Computed values

compound & space group & theory & result \\
\hline
NTeU & P4/nmm & r2SCAN & Fermi-level density of states g(E_F) in the presence of SOC 0.68 per eV per atom \\
Ba2O8OsPa & P-1 & r2SCAN & density of states effective mass for electrons 4.9 m0; conduction band effective density of states N_c at 300 K 2.7e+20 cm⁻³; ΔE to next CB (same spin) 0.14 eV; hole effective mass 2.4 m0; m*_DOS,h 5.7 m0; effective density of states for holes at T = 300 K 3.4e+20 cm⁻³ \\
Pm5Sm3N8 & R-3m & r2SCAN & ab-plane hole mass 0.44 m0; hole effective mass along [001] 0.45 m0 \\
Nb4RhPt3 & C2/m & r2SCAN & volume-normalized absorption cross section of a small nanosphere in water (400–700 nm) 11 μm²/μm³; volume-normalized absorption cross section of a small nanosphere in water (700–1350 nm) 4.3 μm²/μm³ \\